First-principles data

Calculations on the (100) face of Ca4Mg (space group I4/m) (9.6 Å film) with DFT (LDA) yield a vacuum work function of 2.8 eV.

With r²SCAN+SOC, we obtain for the (110) face of MoIr (space group P4/mmm) (7.7 Å film) a vacuum work function of 4.7 eV.